{"formula": "B at the Σ3 (111)[1-10] symmetric tilt grain boundary in bcc W", "case": "interstitial solute, areal density 2.87 nm⁻²", "xc": "r2SCAN + Landauer transport", "remark": "this method missed its lab check on pure metals' clean boundaries; may not be converged", "excess specific resistance relative to the clean boundary [fΩ m²]": -0.080, "RA product [fΩ m²]": 1.39, "average reflection probability R [%]": 53.9, "Landauer conductance per unit area [×10¹⁵ S/m²]": 0.3886}
{"formula": "S-for-Ru substitution at the Σ7 [-111] (321) symmetrical tilt GB of RuAl (CsCl prototype)", "case": "solute coverage of 3.0 nm⁻²", "xc": "PBEsol + Landauer transport", "remark": "the same calculation in r2SCAN missed its lab check on pure metals' clean boundaries; may not be converged", "excess specific resistance relative to the clean boundary [fΩ m²]": 0.57, "RA product [fΩ m²]": 1.64, "average reflection probability R [%]": 69.1, "Landauer conductance per unit area [×10¹⁵ S/m²]": 0.4227}
{"formula": "C at the Σ3 (111)[1-10] symmetric tilt grain boundary in bcc Mo", "case": "interstitial solute, areal density 5.82 nm⁻²", "xc": "PBEsol + Landauer transport", "remark": "the same calculation in r2SCAN missed its lab check on pure metals' clean boundaries; may not be converged", "excess specific resistance relative to the clean boundary [fΩ m²]": 0.288, "RA product [fΩ m²]": 1.06, "average reflection probability R [%]": 57.0, "Landauer conductance per unit area [×10¹⁵ S/m²]": 0.5376}
{"formula": "carbon at the symmetric [1-10] tilt boundary Σ3 (112) of fcc copper", "case": "interstitial solute, areal density 6.39 nm⁻²", "xc": "LAK + Landauer transport", "remark": "the same calculation in r2SCAN missed its lab check on pure metals' clean boundaries; the solute changed the boundary's structure; may not be converged", "excess specific resistance relative to the clean boundary [fΩ m²]": 0.501, "RA product [fΩ m²]": 0.610, "average reflection probability R [%]": 40.7, "Landauer conductance per unit area [×10¹⁵ S/m²]": 0.6666}